Calculated properties

With r²SCAN, we obtain for MgHg2TeO6 (#148) a volume of 12.0 Å³/atom.
Calculations on Li5CdO3 (#13) with HSE yield a volume of 10.6 Å³/atom.